Sr<sub>2</sub>Ir<sub>2</sub>AlSi (P4mm) (-4.5% biaxial strain in the (001) plane) was studied in HSE12, where its calculated energy gap equals 0.00 eV.

Within LDA, SnPt<sub>4</sub>S<sub>3</sub>Se<sub>7</sub> (P3m1) (remark: doubtful: it relaxed to a cell whose proportions differ from the given one's by over 8%) is found to have an atomic volume of 19.9 Å^3/atom.

Mg4NbS4O (Cm) was studied in HSE, where its DOS within ~0.4 eV of E<sub>F</sub> equals 0.326 states/eV per atom.

Within HSE06+D3(BJ), In<sub>4</sub>Bi<sub>3</sub>SbS<sub>4</sub> (P1) (remark: doubtful: it relaxed to a cell whose proportions differ from the given one's by over 8%) is found to have a heat of formation of -0.43 eV atom⁻¹.

YLuNb<sub>2</sub>O<sub>8</sub> (C2) was studied in r²SCAN, where its static k value equals 19.9.

Ca<sub>3</sub>InN (Pm-3m) was studied in r2SCAN+D3(BJ), where its atomic volume equals 23.6 Å^3/atom.

Sn<sub>5</sub>Se<sub>3</sub>Te<sub>2</sub> (C2/m) was studied in r2SCAN+SOC (remark: doubtful: it includes the strain energy of another functional's geometry), where its heat of formation equals -0.33 eV atom⁻¹.

BePb<sub>3</sub>S<sub>4</sub> (I-42m) was studied in HSE, where its D<sub>calc</sub> equals 5.467 g/cc, its mean distance to the closest neighbouring atom equals 2.419 angstrom, its lattice constant a equals 6.197 angstrom, its unit-cell parameter c equals 12.00 angstrom and its average distance from the Pb site to its 4 nearest neighbors equals 2.863 angstrom.

Within AK13, ZrSn3S7Se (P3m1) is found to have a harmonic average of the effective mass of holes over crystal directions of 0.710 m₀.

Sc<sub>2</sub>SeTe (R3m) was studied in r²SCAN, where its heat of formation equals -1.49 eV atom⁻¹.

BaZrAg (P4/nmm) was studied in GGA-PBEsol, where its DOS within ~0.2 eV of E<sub>F</sub> equals 1.423 states/eV per atom, its elastic tensor component C<sub>11</sub> equals 46.44 GPa, its elastic tensor component C<sub>12</sub> equals 22.26 GPa, its elastic tensor component C<sub>13</sub> equals 25.49 GPa, its elastic tensor component C<sub>33</sub> equals 28.30 GPa and its elastic tensor component C<sub>44</sub> equals 12.33 GPa.

Au<sub>3</sub>Cu<sub>5</sub> (Cmmm) (at 9 GPa) was studied in EAM (force field) (remark: without LO-TO splitting), where its maximum zone-center phonon frequency (no LO-TO splitting) equals 241 cm-1.